First-principles data

Compound  System  Theory  Remark  Average length of the stretching bonds [Å]
hydroxylated m-ZrO2(-111) surface at a bridging OH coverage of 4.5 nm⁻²  band of the Zr-O stretch of O bonded to Hf and Zr (mixed with the antisymmetric Zr-O stretch of O bonded to Hf and three Zr; the lower in wavenumber of 2 such; one mode per cell) at the reacting site after the step O-H* + O-HfCl3* → (O)2HfCl2* + HCl (earlier: HfCl4 binds at O-H and loses Cl as HCl), 1.3 nm² supercell  rev-vdW-DF2  the product may have lower forms  1.953